First-principles data

When an O atom (bonded to 1 In, 1 Ga and 1 Zn; 2.60 Å from the defect) at interstitial H (charge -1; as H on metal; nearest metals Zn at 1.8 Å, In at 1.9 Å, Zn at 2.7 Å, Ga at 2.7 Å and In at 2.8 Å) in underdense amorphous InGaZnO4 of density 5.24 g/cm³ is calculated with r2SCAN (remark: such values missed their lab check; a learned potential made the glass; usually not the lowest form at this charge; includes a lasting rearrangement of the glass), the oxygen-17 quadrupolar coupling C_Q is 5.28 MHz and the quadrupole asymmetry parameter η is 0.30.